C impurity in a Σ3(110) twist boundary of BCC W, 1.17 solute atoms/nm²; DFT (PBEsol) (remark: the same calculation in r2SCAN missed its lab check); min. E_seg, E(most stable segregation site) − E(most stable site in bulk W): -1.57 eV